Calculated properties

Task: estimate the BLYP result for ThCr2Si2-type LaNi2As2.
Answer: density of states within about 0.2 eV of the Fermi energy 0.525 states/eV per atom

Q: What does HSE06 give for CuSnPTe in R3m?
A: The density of states within about 0.2 eV of the Fermi energy is 0.117 states/eV per atom.

Task: estimate the r²SCAN result for Mg2Sc2Ni in I4/mmm.
Answer: density of states within about 0.2 eV of the Fermi energy 0.503 states/eV per atom

Task: estimate the LDA result for the Zr-Ir-Ag-In compound ZrIrAgIn in F-43m, No. 216 (on the lattice of ZrIrCuIn).
Answer: density of states within about 0.2 eV of the Fermi energy 0.690 states/eV per atom and average Fermi velocity 3.818 10⁵ m/s

Task: estimate the LDA result for WReS4 in P-6m2.
Answer: density of states within about 0.2 eV of the Fermi energy 0.608 states/eV per atom

Q: What does LDA give for the Zr-W-Pt compound Zr6WPt in I4/mmm, No. 139 (at 4.5 GPa)?
A: The density of states within about 0.2 eV of the Fermi energy is 1.096 states/eV per atom.

Q: What does LDA give for BaAlZn2 in Fm-3m (remark: doubtful)?
A: The density of states within about 0.2 eV of the Fermi energy is 0.369 states/eV per atom.

Q: What does r²SCAN give for the Ag-Ir-Zn compound AgIrZn2 in I-4m2, No. 119?
A: The density of states within about 0.2 eV of the Fermi energy is 0.412 states/eV per atom, the average Fermi velocity is 6.367 10⁵ m/s, the direction-averaged ω_p is 5.691 eV, the ab-plane unscreened plasma frequency is 5.170 eV, the ω_p ∥ c is 6.611 eV and the orientation-averaged ρλ product is 10.43 10⁻¹⁶ Ω m².

Q: What does r2SCAN-L give for FeB-type hafnium monosilicide in Pnma, No. 62 (at 2.5 GPa)?
A: The density of states within about 0.2 eV of the Fermi energy is 0.216 states/eV per atom.

Task: estimate the mBEEF result for the Zr-Mo-Rh compound Zr2MoRh in P4/mmm, No. 123 (on the lattice of Zr2MoAg).
Answer: density of states within about 0.2 eV of the Fermi energy 0.897 states/eV per atom and average Fermi velocity 3.165 10⁵ m/s

Q: What does vdW-DF2 give for Sc4AsSe3 in Cmmm, No. 65 (+1% biaxial strain in the (001) plane)?
A: The density of states within about 0.2 eV of the Fermi energy is 0.641 states/eV per atom, the strain energy E_s is 1.549 meV per atom and the mean in-plane normal stress in the tension-positive convention is 1.242 GPa.

Task: estimate the r2SCAN-L result for the Co-Ni-Cu-Sn compound CoNiCuSn2 in P3m1, No. 156.
Answer: density of states within about 0.2 eV of the Fermi energy 0.590 states/eV per atom

Q: What does r²SCAN give for the barium iridium oxide Ba2IrO3 in Immm, No. 71?
A: The density of states within about 0.2 eV of the Fermi energy is 0.269 states/eV per atom.

Task: estimate the WC result for the Ta-Pt-Pd compound Ta2PtPd in Cmmm, No. 65 (+1.5% biaxial strain in the (001) plane, other dimensions held).
Answer: density of states within about 0.2 eV of the Fermi energy 0.662 states/eV per atom and average Fermi velocity 5.289 10⁵ m/s

Task: estimate the SOGGA result for the calcium magnesium oxide Ca6Mg2O in Fm-3m, No. 225.
Answer: density of states within about 0.2 eV of the Fermi energy 0.829 states/eV per atom

Task: estimate the GGA-PBEsol result for the osmium arsenide Os3As2 in P-3m1, No. 164 (+4.5% shear strain between [0001] and [11-20]).
Answer: density of states within about 0.2 eV of the Fermi energy 0.694 states/eV per atom, strain energy E_s 9.002 meV per atom and σ_shear 4.099 GPa

Q: What does BEEF-vdW give for Zr2V2C3Si in Imm2, No. 44 (on the lattice of Zr2Ta2C3Si)?
A: The density of states within about 0.2 eV of the Fermi energy is 0.512 states/eV per atom.

Task: estimate the PBEsol+SOC result for ScIrSi3 in I4mm (on the lattice of YIrSi3).
Answer: density of states within about 0.2 eV of the Fermi energy 0.314 states/eV per atom

Q: What does HISS give for the Cr-In compound CrIn4 in Im-3m, No. 229?
A: The density of states within about 0.2 eV of the Fermi energy is 0.120 states/eV per atom.

Q: What does HISS give for the Ta-Rh-Ga compound TaRh2Ga in P4/mmm, No. 123?
A: The density of states within about 0.2 eV of the Fermi energy is 0.352 states/eV per atom and the average Fermi velocity is 7.866 10⁵ m/s.

Task: estimate the optB88-vdW result for ordered Hf0.5Zr0.5C in P4/mmm, No. 123.
Answer: density of states within about 0.2 eV of the Fermi energy 0.134 states/eV per atom

Q: What does TM give for the sodium silver gold selenide Na2AgAuSe2 in P-6m2, No. 187?
A: The density of states within about 0.2 eV of the Fermi energy is 0.038 states/eV per atom.

Q: What does r²SCAN give for the Nb-V compound Nb5V in C2/m, No. 12?
A: The density of states within about 0.2 eV of the Fermi energy is 1.495 states/eV per atom.

Task: estimate the rVV10 result for TaNbSi2C4 in P3m1, No. 156 (remark: doubtful: the average over energy may be far from the value at the Fermi level itself, and can even change the other way).
Answer: density of states within about 0.2 eV of the Fermi energy 0.311 states/eV per atom

Q: What does N12 give for Sr2Cu3Al in Cm?
A: The density of states within about 0.2 eV of the Fermi energy is 0.598 states/eV per atom.

Q: What does TASK give for C54 titanium disilicide in Fddd, No. 70 (+2% biaxial strain in the (010) plane)?
A: The density of states within about 0.2 eV of the Fermi energy is 0.333 states/eV per atom.

Task: estimate the GGA-PBEsol result for ordered Hf0.5Ti0.5Ge2 in Amm2, No. 38 (+2.4% biaxial strain in the (001) plane).
Answer: density of states within about 0.2 eV of the Fermi energy 0.361 states/eV per atom, strain energy E_s 13.99 meV per atom and mean in-plane normal stress in the tension-positive convention 5.362 GPa

Q: What does r2SCAN-L give for the lanthanum nickel germanide La2Ni3Ge in P-6m2, No. 187?
A: The density of states within about 0.2 eV of the Fermi energy is 0.677 states/eV per atom.

Task: estimate the LDA result for the Ta-Pd compound Ta3Pd in Cmmm, No. 65.
Answer: density of states within about 0.2 eV of the Fermi energy 0.895 states/eV per atom, average Fermi velocity 4.377 10⁵ m/s, shear modulus (VRH average) 69.20 GPa, E_VRH 188.4 GPa, ν (Hill average) 0.361 and longitudinal wave velocity of the polycrystalline aggregate 4.397 km s⁻¹

Task: estimate the GGA-PBEsol result for the Sc-Ir-Ga compound Sc3Ir2Ga in P4/mmm, No. 123 (remark: doubtful).
Answer: density of states within about 0.2 eV of the Fermi energy 0.371 states/eV per atom

Task: estimate the SCAN result for the Hf-Ni-Bi compound HfNiBi in F-43m, No. 216 (-1.5% biaxial strain in the (110) plane).
Answer: density of states within about 0.2 eV of the Fermi energy 0.556 states/eV per atom and average Fermi velocity 5.031 10⁵ m/s

Task: estimate the HSE12s result for the Ti-W compound TiW in P4/nmm, No. 129.
Answer: density of states within about 0.2 eV of the Fermi energy 1.001 states/eV per atom and average Fermi velocity 3.646 10⁵ m/s